{"compound": "Sr3SiO", "space_group": "Imma", "system": "Sb substituting for Si, 1 in 8", "method": "DFT (PBEsol)", "remark": "doubtful", "net spin magnetic moment per cell [μB]": 0.239, "maximum site-projected spin moment [μB]": 0.005}
{"compound": "orthorhombic RuCo3La2Ge4", "space_group": "C222", "system": "Al_Co (site 2 of 3), on 1 of 9 sublattice sites", "method": "DFT (PBEsol)", "remark": "doubtful", "net spin magnetic moment per cell [μB]": 2.543}